First-principles data

TiRhCu2 (I4/mmm), Sc substituting for Ti, 1 in 9 / DFT-r2SCAN / length of lattice vector a 3.580 Å / lattice parameter c 8.194 Å / average distance from the impurity site to the 12 nearest atoms 2.697 Å / relative change in volume per atom 0.810 %
AgCu4Zn5 (P4/mmm), (101) surface, 11.2 Å film / DFT-HSE06 (remark: doubtful: it includes the strain energy of another functional's geometry) / surface energy 1.24 J m-2
ordered CdS$_{0.75}$Te$_{0.25}$ (Cm) / evGW0@r2SCAN / calculated bandgap energy 0.73 eV
Hf$_{2}$C (Fd$\bar{3}$m) / DFT-PBEsol / DOS near E$_{F}$ (about ±0.4 eV) 0.386 states/eV per atom
Mg$_{3}$Cd$_{3}$S$_{4}$Te$_{2}$ (Cm) / DFT-r2SCAN / length of lattice vector a 15.70 Å / length of lattice vector b 4.259 Å / lattice parameter c 10.11 Å
ordered PtS$_{0.4}$Se$_{0.6}$Te (P3m1), neutral Te vacancy (site 1 of 5), 60-atom cell / rVV10 / DOS near E$_{F}$ (about ±0.4 eV) 0.354 states/eV per atom
ordered GaP$_{0.5}$As$_{0.5}$(010) (P2$_{1}$/m), 5.9 Å film / r2SCAN+SOC / electron affinity (EA) 4.81 eV
Cu6Zn5Ge (P2/m) / DFT-HSE06 (remark: doubtful: it includes the strain energy of another functional's geometry) / heat of formation -0.06 eV per atom
RuRh$_{2}$Pt (I$\bar{4}$m2), neutral antisite Pt on the Ru sublattice, 32-atom cell / DFT-PBEsol / DOS near E$_{F}$ (about ±0.4 eV) 1.235 states/eV per atom
strontium pyroniobate (Sr$_{2}$Nb$_{2}$O$_{7}$) (C2/m), (110) surface plane, 16.9 Å film / DFT-HSE06 / electron affinity (EA) 1.66 eV
BaAg3Sn (I4mm), (100) surface, 9.9 Å film / DFT-PBEsol / work function Φ 3.61 eV
ordered Ga$_{0.75}$Al$_{0.25}$P (P3m1), Pb replacing Al (site 1 of 2), 1 in 6 / DFT-r2SCAN / calculated widest gap in the density of states around E$_{F}$ 0.706 eV / calculated E$_{LUMO}$ − E$_{HOMO}$ 0.000 eV
ordered Mg$_{0.5}$Hg$_{0.5}$S(110) (Pmc2$_{1}$), 10.6 Å film / HSEsol / calculated E$_{g}$ (direct) 2.544 eV
Ca$_{4}$Au$_{5}$In(110) (P4/mmm), 10.1 Å film / DFT-PBEsol / surface energy 0.66 J m-2
LiNb3O8 (Cm), Na substituting for Li, 1 in 4 / r2SCAN+rVV10 (remark: doubtful: it includes the strain energy of another functional's geometry) / substitution energy E$_{sub}$ 0.50 eV
VPt8 (I4/mmm), (110) surface, 11.7 Å film / DFT-PBEsol / surface energy 2.07 J m-2